Computed values

Calculations on Ge<sub>6</sub>Si<sub>5</sub>C<sub>3</sub> in Cm, monoclinic with LDA yield a DOS near E<sub>F</sub> (about ±0.4 eV) of 0.079 states/eV per atom.

With LDA, we obtain for a neutral Ag self-interstitial in Ag<sub>7</sub>Sn in Fm-3m, cubic (32-atom cell) (remark: doubtful) a DOS near E<sub>F</sub> (about ±0.4 eV) of 0.303 states/eV per atom.